Calculated properties

With r²SCAN, we obtain for CsRbAu2Br2F4 (Cm, No. 8) (remark: doubtful: it relaxed to a cell whose proportions differ from the given one's by over 8%) an electron effective mass of 7.86 m_e.

With HSE, we obtain for Cu2CdSnSSe3 (Cm, No. 8) an electron effective mass of 0.10 m_e.

Calculations on CaH4O2BrCl (Imm2) with MS1 yield an electron effective mass of 0.48 m_e.

Calculations on ZnWN2 (P63/mmc, No. 194) with MGGAC yield an electron effective mass of 0.48 m_e.

With r²SCAN, we obtain for KPbSeI (R3m, No. 160) an electron effective mass of 0.55 m_e.

Calculations on Cs2Pb2I5Br (Amm2, No. 38) with r²SCAN yield an electron effective mass of 0.20 m_e.

Calculations on Ca2LaNbO6 (C2/m, No. 12) with AM05 yield an electron effective mass of 0.87 m_e.

Calculations on Mg5ZnS2Se2Te2 (P1, No. 1) with rMS-RPBEl yield an electron effective mass of 0.23 m_e.

With HSE, we obtain for SrCaZnTe3 (Cmcm, No. 63) an electron effective mass of 0.34 m_e.

With LAK, we obtain for PtN2O2 (R-3m, No. 166) an electron effective mass of 2.41 m_e.

Calculations on Rb2LiIrBr6 (P-3m1, No. 164) with HSE yield an electron effective mass of 0.97 m_e.

Calculations on Hg4BrCl5I2 (Fmm2, No. 42) with HSE06+D3(BJ) (remark: doubtful: it relaxed to a cell whose proportions differ from the given one's by over 8%) yield an electron effective mass of 0.27 m_e.

With GGA-PBEsol, we obtain for SnSiO4 (C2221, No. 20) an electron effective mass of 0.55 m_e.

With HSE, we obtain for ScInS2 (R-3m, No. 166) an electron effective mass of 0.67 m_e.

With r²SCAN+D3(BJ), we obtain for Ca2Hf3O8 (C2/m, No. 12) an electron effective mass of 0.97 m_e.

With rMS-RPBEl, we obtain for TlCdRhI6 (P312, No. 149) an electron effective mass of 0.79 m_e.